First-principles data

When a neutral O interstitial in Y2Pt8P in Cm (33-atom cell) is calculated with vdW-DF-cx, the density of electronic states g(E) within roughly 0.4 eV on either side of the Fermi level is 0.440 states/eV per atom.
When TiRu3Al2 in P4/mmm is calculated with SCAN, the density of electronic states g(E) within roughly 0.4 eV on either side of the Fermi level is 0.598 states/eV per atom.
When a neutral P vacancy (next to 3 Hf and 6 Os) in HfOsP in P31m (simulation box of 27 atoms) is calculated with r2SCAN, the density of electronic states g(E) within roughly 0.4 eV on either side of the Fermi level is 0.332 states/eV per atom.
When neutral interstitial Zr in LiZrMn2Se6 in P-3m1 (simulation box of 30 atoms) is calculated with HSE06, the density of electronic states g(E) within roughly 0.4 eV on either side of the Fermi level is 0.285 states/eV per atom, the spin polarization near EF is 74.77 %, the total magnetization of the cell is 24.2 Bohr magnetons and the largest on-site spin moment is 4.379 Bohr magnetons.
We ran r2SCAN on a Sr atom occupying a Ba lattice site in BaLaTi2O6 in P4/mmm (1 out of 4) and found that its density of electronic states g(E) within roughly 0.4 eV on either side of the Fermi level is 0.276 states/eV per atom.
When Ga substituting for In in Mg2Ag2In in P4/mbm (1 in 6) is calculated with LDA (remark: doubtful), the density of electronic states g(E) within roughly 0.4 eV on either side of the Fermi level is 0.269 states/eV per atom.
We ran HSE06 on a neutral P-on-Rh antisite (site 2 of 2) in LaRh2P2 in P3221 (30-atom cell) and found that its density of electronic states g(E) within roughly 0.4 eV on either side of the Fermi level is 0.397 states/eV per atom.
We ran HSE06 on a neutral Nb vacancy (site 2 of 3) in TaNb5C3 in R3 (36-atom cell) and found that its density of electronic states g(E) within roughly 0.4 eV on either side of the Fermi level is 0.368 states/eV per atom.